Computed values

Crystal; Case; Functional; Remark; Standard Gibbs energy change at 25 °C [kJ/mol]
aqueous conversion of [BaF(OH)(H2O)7] (distorted tricapped trigonal prismatic, singlet) to [BaF(OH)(H2O)6] (square antiprismatic, singlet); reaction balanced with liquid water; r2SCAN-D4/SMD//B3LYP-D4 with no outer waters; not checked against measurements; -14.9
aqueous conversion of [NbO(HPO4)(OH)2(H2O)]⁻ (distorted octahedral, singlet, ligand bound by 2 phosphoryl O, protonated at phosphoryl O) to [NbO(HPO4)(OH)2]⁻ (square pyramidal, singlet, ligand bound by 2 phosphoryl O, protonated at phosphoryl O); "balanced by liquid water; ligand, in any protonation state: phosphate"; ωB97M-V/SMD//B3LYP-D4 with no outer waters; not checked against measurements; 4.5
aqueous conversion of [Ge(C4H4O6)(OH)2(H2O)] (trigonal bipyramidal, singlet, ligand bound by 1 alcohol O and 1 carboxyl O, protonated at alcohol O and carboxyl O) to [Ge(C4H5O6)(OH)3] (tetrahedral, singlet, ligand bound by 1 alcohol O, protonated at alcohol O and carboxyl O ×2); "balanced by liquid water; ligand, in any protonation state: L-tartrate"; ωB97M-V/SMD//B3LYP-D4 with no outer waters; not checked against measurements; 12.0
aqueous conversion of [Ce(HSO4)(H2O)7]²⁺ (square antiprismatic, doublet, ligand bound by 1 sulfuryl O, protonated at sulfuryl O) to [Ce(HSO4)(H2O)8]²⁺ (tricapped trigonal prismatic, doublet, ligand bound by 1 sulfuryl O, protonated at sulfuryl O); "balanced by liquid water; ligand, in any protonation state: sulfate"; LC-ωPBE-D3(BJ)/SMD//B3LYP-D4 with no outer waters; not checked against measurements; 7.5
aqueous conversion of [Cu(C2H3N3)(H2O)5]²⁺ (octahedral, doublet, ligand bound by 1 ring N, protonated at ring N) to [Cu(C2H3N3)(H2O)3]²⁺ (square planar, doublet, ligand bound by 1 ring N, protonated at ring N); "balanced by liquid water; ligand, in any protonation state: 1,2,3-triazole"; LC-ωPBE-D3(BJ)/SMD//B3LYP-D4 with no outer waters; not checked against measurements; 18.1
aqueous conversion of [MoO2(C2H2O4)(C2O4)(OH)]⁻ (distorted octahedral, singlet, ligand bound by 3 carboxyl O, protonated at carboxyl O ×2) to [MoO2(C2HO4)(C2O4)(H2O)]⁻ (octahedral, singlet, ligand bound by 3 carboxyl O, protonated at carboxyl O); "balanced by liquid water; ligand, in any protonation state: oxalate"; PBE0-D3(BJ)/SMD//B3LYP-D4 with no outer waters; not checked against measurements; 7.3
aqueous conversion of [NbO(C4H4O6)(OH)2]⁻ (distorted octahedral, singlet, ligand bound by 1 alcohol OH and 2 carboxyl O, protonated at alcohol O and coordinated alcohol O) to [NbO(C4H4O6)(OH)2]⁻ (octahedral, singlet, ligand bound by 1 alcohol O and 2 carboxyl O, protonated at alcohol O and carboxyl O); ligand, in any protonation state: L-tartrate; r2SCAN-D4/SMD//B3LYP-D4 with no outer waters; not checked against measurements; -4.1
aqueous conversion of [Zn(C8H4O4)(H2O)5] (octahedral, singlet, ligand bound by 1 carboxyl O) to [Zn(C8H4O4)(H2O)3] (trigonal bipyramidal, singlet, ligand bound by 2 carboxyl O); "balanced by liquid water; ligand, in any protonation state: phthalate"; r2SCAN-D4/SMD//B3LYP-D4 with no outer waters; not checked against measurements; 12.5
aqueous conversion of [Fe(C2O4)(OH)(H2O)3] (octahedral, sextet, ligand bound by 2 carboxyl O) to [Fe(C2O4)(OH)(H2O)2] (trigonal bipyramidal, sextet, ligand bound by 2 carboxyl O); "balanced by liquid water; ligand, in any protonation state: oxalate"; PBE0-D3(BJ)/SMD//B3LYP-D4 with no outer waters; not checked against measurements; 4.1
aqueous conversion of [Cd(C5H7O2)(H2O)5]⁺ (pentagonal bipyramidal, singlet, ligand bound by 2 carbonyl O) to [Cd(C5H7O2)(H2O)3]⁺ (trigonal bipyramidal, singlet, ligand bound by 2 carbonyl O); "balanced by liquid water; ligand, in any protonation state: acetylacetonate"; LC-ωPBE-D3(BJ)/SMD//B3LYP-D4 with no outer waters; not checked against measurements; -21.3
aqueous conversion of [Mn(H2O)6]²⁺ (octahedral, sextet) to [Mn(H2O)7]²⁺ (capped trigonal prismatic, sextet); reaction balanced with liquid water; r2SCAN-D4/SMD//B3LYP-D4 with no outer waters; not checked against measurements; 13.2
aqueous conversion of [ScF(H2O)5]²⁺ (octahedral, singlet) to [ScF(H2O)6]²⁺ (pentagonal bipyramidal, singlet); reaction balanced with liquid water; ωB97M-V/SMD//B3LYP-D4 with no outer waters; not checked against measurements; 11.0
aqueous conversion of [NbOF3(H2O)2] (distorted octahedral, singlet) to [NbOF3(H2O)] (square pyramidal, singlet); reaction balanced with liquid water; r2SCAN-D4/SMD//B3LYP-D4 with no outer waters; not checked against measurements; 20.2
aqueous conversion of [Ga(C2O4)(OH)(H2O)3] (octahedral, singlet, ligand bound by 2 carboxyl O) to [Ga(C2O4)(OH)(H2O)2] (trigonal bipyramidal, singlet, ligand bound by 2 carboxyl O); "balanced by liquid water; ligand, in any protonation state: oxalate"; PBE0-D3(BJ)/SMD//B3LYP-D4 with no outer waters; not checked against measurements; 7.1
aqueous conversion of [Sb(C2H3O2)(OH)2(H2O)] (seesaw, singlet, ligand bound by 1 carboxyl O) to [Sb(C2H3O2)(OH)2] (trigonal pyramidal, singlet, ligand bound by 1 carboxyl O); "balanced by liquid water; ligand, in any protonation state: acetate"; LC-ωPBE-D3(BJ)/SMD//B3LYP-D4 with no outer waters; not checked against measurements; -9.8
aqueous conversion of [Ni(C6H5O3)(H2O)4]⁺ (octahedral, triplet, ligand bound by 1 carbonyl O and 1 phenolic O) to [Ni(C6H5O3)(H2O)3]⁺ (square pyramidal, triplet, ligand bound by 1 carbonyl O and 1 phenolic O); "balanced by liquid water; ligand, in any protonation state: maltolate"; r2SCAN-D4/SMD//B3LYP-D4 with no outer waters; not checked against measurements; 23.5